## InGaZnO$_4$ (space group P2/m), indium-on-zinc antisite defect, Ga and Zn ordered in rows, charge +1, atom: O with 2 Ga at 1.94 to 1.95 Å, 1 Zn at 2.07 Å and 1 In at 2.25 Å, 2.2 Å from the defect
HSE06 ΔSCF on r2SCAN geometries results
remark: such values missed their lab check
O 1s XPS chemical shift vs. the equivalent site in the defect-free crystal: 0.84 eV
O 1s XPS chemical shift vs. the mean of all oxygen sites in the defect-free crystal: 1.11 eV